transition-state theory on optB88-vdW//r2SCAN+rVV10 run on bare W(110), reaction [C4H10N]* + MoCl5 → Cl* + [C4H10N]MoCl4 at a full inhibitor layer of butylamine (bound by BuNH2 → C4H10N* + ½ H2; 6.1 per nm²), 1.48 nm² cell, gas at 10 Pa (remark: not checked against measurements; each molecule is taken to wait as the bound ion; from a constrained structure, not a true saddle; other bonds change too; the top may be a constrained point on the way into the layer; with estimated vibrations) finished: log10 of the reverse rate constant in s⁻¹ (400 °C) = 9.3
transition-state theory on HSE06-D3(BJ)//r2SCAN+rVV10 run on amorphous HfO2 with 6.7 OH per nm², reaction O-H* + Hf(OtBu)4 → O-Hf(OtBu)3* + tBuOH (Hf(OtBu)4 = tetrakis(tert-butoxo)hafnium) at a full inhibitor layer of (dimethylamino)trimethylsilane (bound by SiMe3(NMe2) + H* → SiC3H9* + C2H7N; 2.5 per nm²), 1.19 nm² cell, gas at 10 Pa (remark: not checked against measurements; a surface atom is drawn up, over an unknown barrier; from a constrained structure, not a true saddle; one patch of a glass that a learned potential made; the top may be a constrained point on the way into the layer; with estimated vibrations) finished: log10 of the reverse rate constant in s⁻¹ (250 °C) = 10.2, log10 of the reaction probability per collision (250 °C) = -16.4
transition-state theory on r2SCAN+rVV10 run on clean ruthenium (0001) surface, reaction C2H3O2* + H2O → AcOH + OH* at a full inhibitor layer of acetic acid (bound by AcOH → C2H3O2* + ½ H2; 7.6 per nm²), 10 Pa gas pressure, 1.57 nm² cell (remark: this method missed its lab check on layers' densities and losses) finished: log10 of the reverse rate constant in s⁻¹ (250 °C) = 12.7, Arrhenius activation energy of desorption of the gaseous product (250 °C) = 1.01 eV, log10 of the prefactor of desorption of the gaseous product in s⁻¹ (250 °C) = 19.2, log10 of the rate constant of desorption of the gaseous product in s⁻¹ (250 °C) = 9.4, log10 of the reaction probability per collision (250 °C) = -12.8
transition-state theory on r2SCAN+rVV10 run on bare Mo(110), reaction Mo(C6H6)2 → C12H11Mo* + H* (by C-H scission) at a full inhibitor layer of acetic acid (bound by AcOH → C2H3O* + O* + ½ H2; 3.9 per nm²), less one molecule per cell,, 1.54 nm² cell, gas at 10 Pa (remark: not checked against measurements; a spectator ligand has slipped on or left its metal; an unconfirmed saddle; the inhibitors move aside, over an unknown barrier; with estimated vibrations) finished: log10 of the reverse rate constant in s⁻¹ (250 °C) = 7.2
transition-state theory on rev-vdW-DF2//r2SCAN+rVV10 run on clean TiN (100) facet, reaction MoF6 → MoF6* (between the inhibitors) at a full inhibitor layer of butanal (bound by butanal → C4H7O* + ½ H2; 5.6 per nm²), 10 Pa gas pressure, 1.78 nm² cell (remark: not checked against measurements; from a constrained structure, not a true saddle; the top may be a constrained point on the way into the layer; with estimated vibrations) finished: log10 of the reverse rate constant in s⁻¹ (400 °C) = -1.7, log10 of the reaction probability per collision (400 °C) = -2.5